Computed values

RbNaSn2As2 [P3m1] by HSE06 hybrid DFT → theoretical smallest direct gap 0.81 eV, theoretical band-gap energy (incl. SOC) 0.76 eV, theoretical lowest direct energy gap with spin–orbit effects 0.78 eV
CsRb$_{4}$KSb$_{2}$ [P$\bar{6}$m2] by r2SCAN+rVV10 → average Bader volume per Cs atom 44.6 Å³, average Bader volume per Rb atom 35.8 Å³, average Bader volume per K atom 29.2 Å³, average Bader volume per Sb atom 79.6 Å³